Computed values

Formula & Space group & Theory & Result \\
\hline
SrMoF$_{6}$ & R$\bar{3}$, rhombohedral & GW (G₀W₀@r2SCAN) & calculated least direct gap 4.28 eV; calculated band gap with spin-orbit coupling 4.09 eV; distance between the two spins' valence tops 4.45 eV; distance between the two spins' conduction bottoms 0.85 eV; quasiparticle weight at valence top 0.79; quasiparticle weight at conduction bottom 0.79 \\
Zn$_{3}$Mn$_{3}$O$_{8}$ & C2/m, monoclinic & GW (G₀W₀@HSE06) & calculated least direct gap 2.47 eV; calculated band gap with spin-orbit coupling 2.07 eV; distance between the two spins' valence tops 1.70 eV; distance between the two spins' conduction bottoms 0.93 eV; quasiparticle weight at valence top 0.75; quasiparticle weight at conduction bottom 0.75 \\
Rb$_{5}$NaO$_{2}$Se & P4/mmm, tetragonal & HSE06 & calculated least direct gap 1.74 eV; calculated band gap with spin-orbit coupling 1.73 eV \\
Ac(CN$_{2}$)Br & P2$_{1}$/m, monoclinic & HSE06 & calculated least direct gap 5.26 eV; calculated band gap with spin-orbit coupling 4.92 eV; calculated least direct gap with spin-orbit coupling 5.26 eV \\
KEu(NH$_{2}$)$_{3}$ & P2$_{1}$/c, monoclinic & HSE06 & calculated least direct gap 0.71 eV \\
RaSr2Y6O12 & P-6 & HSE06 & calculated least direct gap 4.49 eV; calculated band gap with spin-orbit coupling 4.50 eV; calculated least direct gap with spin-orbit coupling 4.50 eV \\
Bi$_{2}$AuPuO$_{8}$ & P$\bar{1}$, triclinic & r2SCAN & calculated least direct gap 1.27 eV; calculated band gap with spin-orbit coupling 0.96 eV \\
C$_{17}$H$_{18}$O$_{4}$ & Cc, monoclinic & HSE06 & calculated least direct gap 3.38 eV; calculated band gap with spin-orbit coupling 3.38 eV \\